Computed values

We ran DFT-PBEsol on Ta<sub>3</sub>W<sub>4</sub>Mo (P4/mmm, #123) and found that its elastic stiffness coefficient c<sub>33</sub> is 456.7 GPa, its elastic stiffness coefficient c<sub>44</sub> is 101.0 GPa, its Poisson's ratio from the Hill-averaged bulk and shear moduli is 0.321, its aggregate compressional wave velocity V<sub>P</sub> is 4.909 km s⁻¹, its aggregate shear-wave velocity V<sub>S</sub> is 2.519 km s⁻¹ and its Debye characteristic temperature from elastic data is 331.6 K.
When a (101) slab of Ta<sub>4</sub>VMn<sub>5</sub> (P4/mmm, #123) (8.8 Å film) is calculated with hybrid DFT (HSE06), the workfunction is 3.8 eV.
When Lu substituting for Er in ErCuSi (P63/mmc) (1 in 8) is calculated with DFT-PBEsol, the degree of spin polarisation around E<sub>F</sub> is -75.82 %, the total spin moment m<sub>s</sub> of the cell is 19.18 μB and the largest single-site spin moment (m<sub>max</sub>) is 2.639 μB.
When Cu4Al3 (R3m) is calculated with PET-OMat-S (machine-learned potential), the formation energy from the elements is -0.1 eV atom⁻¹.
We ran SevenNet-0 (machine-learned potential) on an As dopant on a Si site (9-fold site) in pentaniobium trisilicide (Fmmm, #69) (1 in 12) and found that its substitution energy is 0.4 eV.
We ran SCAN+rVV10 on Pb substituting for Al in PtAuAl4 (P4/mmm) (1 in 16) and found that its electronic density of states near the Fermi level (within about 0.4 eV) is 0.345 states/eV per atom.
We ran hybrid DFT (HSE06) on a Zn dopant on an Ag site in TiAg<sub>2</sub>Al<sub>9</sub> (P4/mmm, #123) (1 in 8) and found that its electronic density of states near the Fermi level (within about 0.4 eV) is 0.332 states/eV per atom.
We ran DFT (LDA) on a nanosheet of ScSbSe<sub>2</sub>Te (remark: doubtful) and found that its ionization potential is 5.1 eV.
We ran r2SCAN+SOC on a (100) slab of TiW<sub>4</sub> (I4/m, #87) (10.6 Å film) and found that its surface energy γ is 3.6 J m⁻².
When Ag2InGa2Sn3 (C222) is calculated with DFT (r2SCAN), the volume is 22 Å^3/atom.
We ran DFT (r2SCAN) on the neutral Sb vacancy in AgIn<sub>3</sub>Sb<sub>2</sub>Te<sub>2</sub> (P-4m2, #115) (32-atom cell) and found that its average outward displacement of the defect's nearest neighbors is -0.504 angstrom and its maximum change in position of a host atom is 0.690 angstrom.
When Ru substituting for In in chalcopyrite AgInS2 (I-42d) (1 in 8) is calculated with DFT (r2SCAN), the cell length a is 5.863 angstrom, the c lattice constant is 11.23 angstrom, the ⟨d⟩ from the doped site to its 4 NNs is 2.258 angstrom and the relative change in volume per atom is -1.977 %.